First-principles data

RbOH [Cmcm], -1% biaxial strain in the (001) plane
functional: PBE
longest Rb bond length in the first coordination shell: 3.235 Å
out-of-plane strain normal to (001): 0.481 %

orthorhombic ordered Na0.25Rb0.75H [No. 47], uniaxially strained by +0.5% along [010]
functional: PBE
longest Rb bond length in the first coordination shell: 3.090 Å
strain averaged over the two transverse directions: -0.088 %

monoclinic Rb2SrPbBr6 [No. 14], uniaxially strained by -3.6% along [100]
functional: PBE
longest Rb bond length in the first coordination shell: 4.136 Å
strain averaged over the two transverse directions: 0.902 %

orthorhombic RbC8 [No. 70], uniaxially strained by -1.2% along [010]
functional: r2SCAN
longest Rb bond length in the first coordination shell: 3.189 Å
strain averaged over the two transverse directions: 0.158 %

Cs3RbF4 [Cmmm], -1.5% uniaxial strain along [100]
functional: PBE
longest Rb bond length in the first coordination shell: 2.959 Å
strain averaged over the two transverse directions: 0.466 %

monoclinic ordered Rb0.4K0.6Cl [No. 12], (010) in-plane biaxial strain of -1.2%
functional: PBEsol
longest Rb bond length in the first coordination shell: 3.317 Å
out-of-plane strain normal to (010): 0.945 %

monoclinic RbAlPBr [No. 9], (100) in-plane biaxial strain of +1.5%
functional: PBEsol
longest Rb bond length in the first coordination shell: 3.872 Å
out-of-plane strain normal to (100): -1.418 %

Rb2PtS2 [Immm]
functional: PBE
longest Rb bond length in the first coordination shell: 4.280 Å

orthorhombic ordered Cs0.75Rb0.25Cl [No. 65]
functional: PBE
longest Rb bond length in the first coordination shell: 3.546 Å

orthorhombic CsRbSiBrI5 [No. 44]
functional: r2SCAN
longest Rb bond length in the first coordination shell: 4.076 Å